Calculated properties

When AgAuMg5Zn5 (Pm) is calculated with GGA-PBE, the energy of mixing ΔE_mix (reference states: Mg5Ag2Zn5 and Mg5Au2Zn5, both in space group Pm) is -5.375 meV atom⁻¹.